Calculated properties

HSE06 on r2SCAN geometries gives an O atom (bonded to 2 In and 1 Ga at 1.85 to 2.14 Å) in amorphous InGaZnO4 of low density (4.75 g/cm³) (defect-free, quenched sample 5) (remark: such values missed their lab check; a learned potential made the glass) a ¹⁷O quadrupole coupling constant (C_Q) of 3.54 MHz.
r²SCAN gives an O atom (bonded to 3 In and 1 Ga; 3.36 Å from the defect) at an O vacancy (charge 0; the missing O was bonded to 3 In and 1 Zn; nearest metals Zn at 1.8 Å, In at 1.9 Å, In at 2.1 Å, In at 2.2 Å and In at 3.6 Å) in amorphous indium gallium zinc oxide with an atomic ratio of In:Ga:Zn = 2:1:1 (remark: such values missed their lab check; a learned potential made the glass; includes a lasting rearrangement of the glass) a ¹⁷O quadrupole coupling constant (C_Q) of -2.77 MHz and a η (EFG) of 0.59.
LAK on r2SCAN geometries gives an O atom (bonded to 3 Ga; 2.46 Å from the defect) at an O vacancy (charge +2; the missing O was bonded to 3 Ga; nearest metals Ga at 2.1 Å, Ga at 2.4 Å, Ga at 3.0 Å, Ga at 3.2 Å and Ga at 3.5 Å) in glassy Ga2O3 (remark: such values missed their lab check; a learned potential made the glass; the structure isn't a minimum in HSE06; includes a lasting rearrangement of the glass) a ¹⁷O quadrupole coupling constant (C_Q) of 4.17 MHz.
LAK on r2SCAN geometries predicts that an O atom (bonded to 1 In, 1 Ga and 2 Zn; 2.59 Å from the defect) at an O vacancy holding one H (charge -1; as H on metal; the missing O was bonded to 1 In, 2 Ga and 1 Zn; nearest metals Ga at 1.7 Å, Ga at 1.7 Å, Zn at 1.9 Å, In at 2.6 Å and Ga at 3.2 Å) in amorphous In-Ga-Zn oxide (In:Ga:Zn = 1:3:6) (remark: such values missed their lab check; a learned potential made the glass; metals trap two of the electrons, and in HSE06 such forms are almost never as stable as charge +1) has a ¹⁷O quadrupole coupling constant (C_Q) of -2.52 MHz.